Computed values

Q: What does HSE06@PBE give for SiCO4 (P63mc)?
A: The calculated min. direct gap is 7.548 eV.